Calculated properties

MoH2Cp2 adsorbed on Mo(321) precovered with 6.6 CO per nm² (supercell area of 1.67 nm²) was studied in rev-vdW-DF2 (remark: this method missed its lab check on clean surfaces; an adsorbate's ring lies on the surface, and has nearly left its metal), where its adsorption energy (negative values indicate binding) equals -3.55 eV.